1. As$_2$Ba$_3$In$_2$P$_2$ [C2]: PBEsol longitudinal wave velocity of the polycrystalline aggregate 3.653 km s⁻¹, polycrystalline transverse sound velocity 1.997 km s⁻¹, Debye temperature from elastic constants 212.6 K
2. Ca$_3$Cu$_2$Pt$_6$Sr [R3m]: PBEsol longitudinal wave velocity of the polycrystalline aggregate 4.172 km s⁻¹, polycrystalline transverse sound velocity 2.177 km s⁻¹, Debye temperature from elastic constants 276.7 K
3. AgAuSn [F$\bar{4}$3m]: PET-OMAD-S (machine-learned potential) longitudinal wave velocity of the polycrystalline aggregate 2.955 km s⁻¹, polycrystalline transverse sound velocity 0.766 km s⁻¹, Debye temperature from elastic constants 93.23 K
4. TiNi4Pt [F-43m]: SevenNet-l3i5 (machine-learned potential) longitudinal wave velocity of the polycrystalline aggregate 5.595 km s⁻¹, polycrystalline transverse sound velocity 2.806 km s⁻¹, Debye temperature from elastic constants 408.6 K
5. CaCuLaPd [F$\bar{4}$3m]: MACE-MPA-0 (machine-learned potential) longitudinal wave velocity of the polycrystalline aggregate 3.538 km s⁻¹, polycrystalline transverse sound velocity 1.756 km s⁻¹, Debye temperature from elastic constants 203.9 K
6. LiInCu4 [F-43m]: PET-OMAD-S (machine-learned potential) longitudinal wave velocity of the polycrystalline aggregate 4.401 km s⁻¹, polycrystalline transverse sound velocity 2.220 km s⁻¹, Debye temperature from elastic constants 310.2 K
7. Cl$_6$STl$_2$ [Fm$\bar{3}$m]: PET-OMAD-S (machine-learned potential) longitudinal wave velocity of the polycrystalline aggregate 2.560 km s⁻¹, polycrystalline transverse sound velocity 1.379 km s⁻¹, Debye temperature from elastic constants 157.4 K
8. C$_3$HfTiW [Imm2]: PBEsol longitudinal wave velocity of the polycrystalline aggregate 7.162 km s⁻¹, polycrystalline transverse sound velocity 4.339 km s⁻¹, Debye temperature from elastic constants 648.3 K
9. BaMg$_2$Sr [P4/mmm]: r2SCAN longitudinal wave velocity of the polycrystalline aggregate 3.379 km s⁻¹, polycrystalline transverse sound velocity 1.956 km s⁻¹, Debye temperature from elastic constants 190.0 K
10. GaO$_4$Ta [F$\bar{4}$3m]: PET-OMAD-S (machine-learned potential) longitudinal wave velocity of the polycrystalline aggregate 5.792 km s⁻¹, polycrystalline transverse sound velocity 2.215 km s⁻¹, Debye temperature from elastic constants 255.5 K
11. Co$_6$Ga$_2$Sc$_3$Ti [Immm]: PBEsol longitudinal wave velocity of the polycrystalline aggregate 5.965 km s⁻¹, polycrystalline transverse sound velocity 3.113 km s⁻¹, Debye temperature from elastic constants 441.3 K
12. Al$_4$As$_5$Ga [I$\bar{4}$m2]: PBEsol longitudinal wave velocity of the polycrystalline aggregate 5.582 km s⁻¹, polycrystalline transverse sound velocity 3.163 km s⁻¹, Debye temperature from elastic constants 369.2 K